hydrogen-passivated Ge(100)-2×1 surface with a single H on every dimer atom, C atom (in CH3; bonded to 3 H, and to Ge of the surface) of reacted InMe3 (split into C2H6In (on Ge) and CH3 (on Ge)), coverage 0.78 per nm² / PBEsol ΔSCF on r²SCAN+rVV10 geometries (remark: not checked against measurements; other products may be lower) / C 1s XPS chemical shift vs. gas-phase In(CH3)3 (C bonded to 3 H and In) -0.41 eV
hydroxylated α-Al$_{2}$O$_{3}$(0001) (15.3 bridging OH/nm²), band of the bend of OH bonded to two Al (the lower in wavenumber of 2 such; 2 modes per cell) at the reacting site before the step O-H* + RuCp2 → O-Ru(C5H5)* + CpH, 1.4 nm² cell / r²SCAN+rVV10 (remark: such values missed their lab check in r2SCAN+rVV10; less sure, as it couples to atoms that were held) / lower end of the band's harmonic frequency range 776 cm-1 / harmonic vibrational frequency of the band's highest mode 804 cm-1
cubic silicon (Si) (Fd$\bar{3}$m), interstitial Ni at the perfect screw dislocation, Burgers vector 1/2⟨110⟩, line along ⟨110⟩, core structure: glide set, reconstructed with a double period, one defect per 15.4 Å of line / HSE06 on r²SCAN geometries (remark: the same calculation in r2SCAN missed its lab check) / dislocation binding energy of the defect with charge 0, positive if attractive 0.62 eV
low-density amorphous SiO$_{2}$ network, one NO molecule, at one cell's bottleneck, centred 3.23 Å from the nearest atom of the undisturbed glass, closest contact N to O 3.22 Å / r²SCAN+rVV10 (remark: the glass is a bond-switching model; the search can miss sites where the gas takes an electron or reacts; the top is approximate, as no saddle converged) / site-to-site jump distance across the barrier 0.8 Å / maximum net displacement of a glass atom in the jump over the barrier 0.0 Å / hopping barrier for that one jump from its shallower minimum, using coarser settings 0.05 eV / saddle-point energy of that single hop relative to its lower-energy endpoint (lower-precision settings) 0.05 eV
monoclinic hafnium oxide (P2$_{1}$/c), Sr$_{Hf}$-W$_{Hf}$ associate, in its lowest form at each charge / HSE06 (remark: the supercell may bias an open shell's anisotropy; not checked against measurements) / lowest principal value of the defect elastic dipole, q = -2, Fermi energy at the valence-band maximum (expansion positive) 10.3 eV / elastic dipole P$_{mid}$ (intermediate eigenvalue, positive for outward expansion of the crystal), charge -2, E$_{F}$ = VBM 12.8 eV / P$_{1}$ in the -2 charge state for E$_{F}$ = E$_{v}$ (elastic dipole principal values ordered P$_{1}$ ≥ P$_{2}$ ≥ P$_{3}$, positive for dilatation of the crystal) 23.2 eV
beta-gallium oxide (C2/m), In$_{Ga}$-Mg$_{Ga}$ associate, charge +1, spin 1, on the Ga site with 6 O at a mean 2.00 Å and the Ga site with 6 O at a mean 2.00 Å, about C1 symmetry, nucleus: Ga with 6 O at 1.93 to 2.10 Å, 4.93 Å from the atom with the most spin / DD-PBE0 on HSE06 geometries / C$_{Q}$(⁶⁹Ga) 20.2 MHz / site spin magnetisation (Voronoi-cell integration) -0.006 electrons
hydroxylated monoclinic ZrO2(001), with 7.5 bridging OH per nm², after replacing 3.7 OH per nm² by Br, reaction OH(surface) + HBr(g) → Br(surface) + H2O(g), 1.07 nm² cell / r²SCAN+rVV10 (remark: not checked against measurements) / mean ΔE$_{rxn}$ from zero up to this coverage -0.03 eV / average reaction energy from 1.9 per nm² to this coverage -0.02 eV
extra O atom at an interstitial site near the amorphous ZrO$_{2}$/amorphous Al$_{2}$O$_{3}$ interface, 2.7 Å into the amorphous ZrO2 from interface 1, bonded to 1 Al + 1 O at charge +2, bonded to 3 Al at charge -2 / HSE06 (remark: one site in one model; a metastable level; includes a wider rearrangement of the stack; the defect moves or rebonds away from this site; not converged with the cell's size; its depth differs with its charge; this method missed its lab check; includes rebonding) / total mass-weighted displacement, 0/-1 29.0 amu^½ Å
Hf$_{0.5}$Zr$_{0.5}$O$_{2}$/SiO$_{2}$ gate stack on Si(001), Si atom (bonded to 3 O at 1.69 to 1.78 Å and 1 Zr at 3.26 Å; 1.3 Å from the defect's centre; 0.7 Å into the amorphous SiO2 from the SiO2/Hf0.5Zr0.5O2 interface nearest the channel's lower face) at an O vacancy (charge 0; 0.1 Å into the amorphous Hf0.5Zr0.5O2 from the SiO2/Hf0.5Zr0.5O2 interface nearest the channel's lower face) in a stack / HSE06 ΔSCF (remark: atoms' shifts narrowly missed their lab check; one small model of the interface; the frozen core made Si's shifts 12% too large in test molecules) / XPS binding-energy shift of Si 2p from the same atom's defect-free value -1.20 eV
gaseous AlH2(OSiH3), name: dihydrido(siloxo)aluminium / r²SCAN-D4//ωB97X-D3(BJ) (remark: not checked against measurements; this method's vertical and adiabatic electronic energies are in an impossible order, so at least one is poor) / IP_vert 9.95 eV / adiabatic ionization energy 9.99 eV
wurtzite aluminum nitride, vanadium dopant on an Al site, net spin 2 μB at charge 0 and 3 μB at charge -1 / HISS (remark: from an extrapolated curve; such barriers missed their lab check, and real ones can be far lower) / classical activation energy for electron capture at charge 0, from the CC diagram 0.16 eV
clean Rh(111) single-crystal surface, ordered monolayer of the amine C8H19N (R-NH2 → RNH2*, R = octyl), 5.36 molecules per nm², 1 per cell / rev-vdW-DF2 (remark: not checked against measurements) / ΔE$_{rxn}$ per molecule (vs uncoated surface + gas, negative if favourable) -1.53 eV / areal reaction energy ΔE/A (uncoated surface and gas as reference, ΔE < 0 favorable) -8.2 eV/nm² / work function of the unfunctionalized surface 5.46 eV
NH$_{2}$/NH-terminated β-Si$_{3}$N$_{4}$(0001) (6.0 NH$_{2}$ nm⁻², 6.0 NH nm⁻²), band of the Si-N stretch of NH2 bonded to Si (mixed with the motion of the slab's own bonds; one mode per cell) at the reacting site before the step N-H* + SiHCl3 → N-SiHCl2* + HCl, 1.5 nm² cell / rev-vdW-DF2 (remark: such values missed their lab check in r2SCAN+rVV10) / ω$_{harm}$ 815 cm-1
hexagonal palladium silicide (Pd$_{2}$Si) (P$\bar{6}$2m), Cu$_{i}$ / PBEsol on r²SCAN geometries (remark: not checked against measurements) / dissolution energy of Cu, referenced to bulk Cu 0.45 eV
rhombohedral LaAlO3 (R-3c), vanadium (V, which isn't a vacancy) on Al's site, net spin 2 μB at charge 0 and 3 μB at charge -1 / HISS / offset ΔQ of the potential energy curve minima for charge states 0 and -1 1.76 amu^½ Å / largest shift in atomic position between the relaxed 0 and -1 charge states 0.07 Å
Al3Zr (I4/mmm), free-standing 1.27 nm thick (110) film, D023 structure, 9 atomic layers, both faces Al-terminated / PBEsol on rescaled r²SCAN geometries / density of states at the Fermi level 0.290 states/(eV atom)
gaseous TaOF, name: fluorooxotantalum / binary-encounter-Bethe (BEB) theory on G0W0 levels//ωB97X-D3(BJ) (remark: not checked against measurements; spin-contaminated) / total electron-impact ionization cross section at 70 eV 7.69 Å² / total electron-impact ionization cross section at 100 eV 7.65 Å² / total electron-impact ionization cross section at 200 eV 6.38 Å² / total electron-impact ionization cross section at 500 eV 3.94 Å² / total electron-impact ionization cross section at 1000 eV 2.44 Å²
wurtzite GaN (P63mc), Fe on Ga's site next to interstitial N, net spin 4 μB at charge +2 and 3 μB at charge +1 / r²SCAN (remark: the spin is unsure; may be a broken-symmetry spin state; one charge would lose its carrier to a band; such barriers missed their lab check, and real ones can be far lower) / classical barrier to hole trapping by the defect in charge state +1, from configuration-coordinate curves 0.32 eV
cubic cobalt monosilicide (CoSi) (P2$_{1}$3), H hopping between interstitial positions / r²SCAN (remark: not checked against measurements; one hop wasn't confirmed by a DFT saddle, so a barrier may be higher) / 3D migration energy barrier E$_{m}$ without zero-point correction 0.95 eV / E$_{m}$ (3D diffusion, with ZPE) 0.95 eV
bond-breaking step MoOCl$_{4}$* → MoCl$_{4}$* + oxygen adatom on molybdenum (110) with a preadsorbed CO density of 10.7 nm⁻², 1.12 nm² cell / harmonic transition-state theory on RPBE//rev-vdW-DF2 (remark: it may split as it lands; a ligand has nearly left the adsorbed molecule; the layer rearranges into a higher form than its reference, and a lower one may exist; only an estimate, as no saddle converged) / log10 of the backward rate constant in site⁻¹ s⁻¹ at 300 °C and unit coverages -3.6
uncovered (110) face of tungsten, C atom (bonded to 2 H, C and Ru, and to W of the surface) of intact adsorbed RuCpEt(CO)2, coverage 0.88 per nm² / RPBE ΔSCF on r²SCAN+rVV10 geometries (remark: its lab check passed, but had no case like this) / C 1s core-level binding energy (CLBE, Fermi-level reference, aligned to one measured peak) 284.08 eV
breaking of the germanium–germanium bond in GeH$_{2}$(OH)-GeH$_{3}$ (a molecular model of germanium) by the HF$_{2}$⁻ anion with the NH$_{4}$⁺ cation in water, 3 further explicit waters, etchant at 1 mol/L, its parts already together, direct path with no adduct / PBE0-D3(BJ)/SMD//B3LYP-D4 (remark: this method missed its lab check) / Gibbs free energy of the reactant complex relative to the separated reactants at 25 °C 19.3 kJ/mol / ΔG(TS1) relative to reactants at infinite separation, Ge-F forms, Ge-Ge breaks, 2 H transfers, 25 °C 130.9 kJ/mol / Gibbs free energy of the intermediate (bond cleaved, new group on the central atom) relative to the separated reactants at 25 °C 119.8 kJ/mol / G(TS2) − G(separated reactants) for H transfer at 25 °C 119.2 kJ/mol / ΔG(separated reactants → product complex) at 25 °C 14.5 kJ/mol
[TeF$_{5}$(OH)]²⁻(aq), distorted octahedral, singlet / B3LYP-D4/C-PCM with no outer waters / largest harmonic vibrational wave number ν̃ 3730 cm-1
perovskite CaTiO$_{3}$:Zn,La (1 Zn_Ti + 2 La_Ca per 8 f.u.), lowest arrangement found, stress-free, space group P1, pseudocubic axes a ≤ b ≤ c / LDA (remark: not checked against measurements; the perovskite cell's tilts and polarity may come from its cation order) / avg. ∠M–X–M (X = anion linking MX₆ octahedra) 153.7 ° / largest departure of a unit-cell angle from 90° 1.0 °
abstraction WOF$_{4}$(g) + GeH$_{3}$(g) → WOF$_{3}$(g) + GeH$_{3}$F(g) / ωB97M-V//ωB97X-D3(BJ) (remark: this method missed its lab check on transition metals' reaction enthalpies; strong spin-orbit coupling is left out) / molar reaction enthalpy Δ$_{r}$H at T = 298 K 1.4 kJ/mol / Gibbs free energy of reaction at 100 °C and 1 bar -10.3 kJ/mol / Gibbs free energy of reaction at 200 °C and 1 bar -12.9 kJ/mol / Gibbs free energy of reaction at 300 °C and 1 bar -15.5 kJ/mol / Gibbs free energy of reaction at 400 °C and 1 bar -17.9 kJ/mol
bare wurtzite ZnO(10-10), reaction SiCl4 → SiCl3* + Cl* (dissociative adsorption), 1.34 nm² cell / r²SCAN+rVV10 / slab HOMO energy vs. vacuum before reaction -5.91 eV / slab LUMO energy relative to vacuum before the reaction step -4.68 eV / change in the cell's outward dipole with the products adsorbed, from the surface before the step -0.05 e Å
Al$_{2}$O$_{3}$ on In$_{0.5}$Ga$_{0.5}$As(001) (As-term.), Ga atom (bonded to 1 S at 2.28 Å and 3 As at 2.49 to 2.54 Å; bonded to the added S; 2.5 Å into the In0.5Ga0.5As from the interface) at an As dangling bond (backed by one As, one Ga and one In) with S in place of the As (charge -2; 1.0 Å into the In0.5Ga0.5As from the interface) in a stack / HSE06 (remark: one small model of the interface; the alloy is an ordered stand-in; includes a wider rearrangement of the stack) / ground-state IAO charge of Ga 0.17 e
NH$_{3}$-assisted hydrolysis of the Sn–O bond in the SnO$_{2}$ cluster model Sn(OH)$_{3}$-OSn(OH)$_{3}$ in aqueous solution, 3 further explicit waters, etchant at 1 mol/L, hydrolysis / B3LYP-D4/C-PCM (remark: this method missed its lab check; the metal has fewer neighbors than in many solids, so may react far more easily than its film; the metal may hold too few waters; ωB97M-V's barriers on metals are below measured ones; forms with a further bridge, which can be much lower, were left out) / free energy difference at 25 °C between the two points that fix the ωB97M-V barrier (upper minus lower) 47.4 kJ/mol
dissociation of adsorbed SiH$_{4}$ into SiH$_{3}$* and H* on Si-terminated MoSi$_{2}$(112) (tetragonal phase) bearing 9.7 CO per nm², 1.24 nm² cell / rev-vdW-DF2 (remark: this method missed its lab check on clean surfaces' barriers; the surface itself rearranges; an adsorbed state may be short-lived; the layer has a lower arrangement that the search missed; may include a further rebuilding of the surface; the top lies below the separated reactants or products) / activation barrier relative to the adsorbed reactant 1.02 eV
In-Zn-O in the amorphous phase (In:Zn at. ratio 1:3), O atom (bonded to 3 In and 1 Zn; 3.10 Å from the defect) at interstitial H (charge +1; as a hydroxyl; nearest metals Zn at 2.3 Å, Zn at 2.5 Å, In at 2.6 Å, In at 2.9 Å and Zn at 2.9 Å) / HSE06 on r²SCAN geometries (remark: such values missed their lab check; a learned potential made the glass; includes a lasting rearrangement of the glass) / ¹⁷O quadrupole coupling C_Q (eQV_zz/h) 2.43 MHz
bond-breaking step CH$_{3}$CH$_{2}$OH* → CH$_{3}$CH$_{2}$O* + hydrogen adatom on ruthenium (0001) with a preadsorbed CH$_{2}$CHCH$_{2}$ density of 2.9 nm⁻², 1.02 nm² cell / harmonic transition-state theory on rev-vdW-DF2 (remark: this method missed its lab check on clean surfaces' barriers; any barrier to entering the layer is left out) / log10(reaction probability per collision from the gas) at 300 °C, site blocking by the layer ignored -1.6
substitutional Sn at the Ru site of the Σ5 (310)[001] symmetric tilt grain boundary in CsCl-type RuAl, one solute atom per 0.84 nm² / PBEsol (remark: not checked against measurements) / solute binding energy at the most stable site relative to a substitutional site in bulk RuAl, negative if bound -0.97 eV